Computed values

gaseous ScEt2(OH), name: diethyl(hydroxo)scandium | binary-encounter-Bethe (BEB) theory on G0W0 levels//ωB97X-D3(BJ) (remark: not checked against measurements) | σ_max (total electron-impact ionization): 19.1 Å² | electron energy at the peak of the ionisation cross section: 72 eV
gaseous Si(nPr)Cl, name: chloro(propyl)silicon | binary-encounter-Bethe (BEB) theory on G0W0 levels//ωB97X-D3(BJ) (remark: this method missed its lab check) | σ_max (total electron-impact ionization): 16.0 Å²
gaseous InH(OH), name: hydrido(hydroxo)indium | binary-encounter-Bethe (BEB) theory on G0W0 levels//ωB97X-D3(BJ) (remark: this method missed its lab check) | σ_max (total electron-impact ionization): 7.12 Å²
gaseous Ni(OH)(acac), name: (acetylacetonato)(hydroxo)nickel | binary-encounter-Bethe (BEB) theory on G0W0 levels//ωB97X-D3(BJ) (remark: not checked against measurements) | σ_max (total electron-impact ionization): 20.4 Å² | electron energy at the peak of the ionisation cross section: 91 eV
gaseous Cr(CO)4(OH2), name: aquatetracarbonylchromium | binary-encounter-Bethe (BEB) theory on Hartree-Fock orbitals with an ωB97M-V threshold (remark: not checked against measurements; its ionization threshold is unsure) | σ_max (total electron-impact ionization): 16.9 Å² | electron energy at the peak of the ionisation cross section: 96 eV
gaseous Sn(OtBu)3, name: tris(tert-butoxo)tin | binary-encounter-Bethe (BEB) theory on G0W0 levels//ωB97X-D3(BJ) (remark: this method missed its lab check) | σ_max (total electron-impact ionization): 44.9 Å²
gaseous Cr(CO)4(PH3), name: tetracarbonyl(phosphine)chromium | binary-encounter-Bethe (BEB) theory on G0W0 levels//ωB97X-D3(BJ) (remark: not checked against measurements) | σ_max (total electron-impact ionization): 21.7 Å² | electron energy at the peak of the ionisation cross section: 86 eV
gaseous MoClI, name: chloroiodomolybdenum | binary-encounter-Bethe (BEB) theory on G0W0 levels//ωB97X-D3(BJ) (remark: not checked against measurements) | σ_max (total electron-impact ionization): 14.9 Å² | electron energy at the peak of the ionisation cross section: 60 eV
gaseous Zn(tBu)2, name: bis(tert-butyl)zinc | binary-encounter-Bethe (BEB) theory on G0W0 levels//ωB97X-D3(BJ) (remark: this method missed its lab check) | σ_max (total electron-impact ionization): 27.1 Å²
gaseous BF3(NH3), name: amminetrifluoroboron | binary-encounter-Bethe (BEB) theory on G0W0 levels//ωB97X-D3(BJ) (remark: this method missed its lab check) | σ_max (total electron-impact ionization): 8.03 Å²
gaseous Si(OMe)3(acac), name: (acetylacetonato)trimethoxysilane | binary-encounter-Bethe (BEB) theory on G0W0 levels//ωB97X-D3(BJ) (remark: this method missed its lab check) | σ_max (total electron-impact ionization): 33.3 Å²
gaseous Zr(OtBu)2, name: bis(tert-butoxo)zirconium | binary-encounter-Bethe (BEB) theory on G0W0 levels//ωB97X-D3(BJ) (remark: not checked against measurements; spin-contaminated) | σ_max (total electron-impact ionization): 33.1 Å² | electron energy at the peak of the ionisation cross section: 72 eV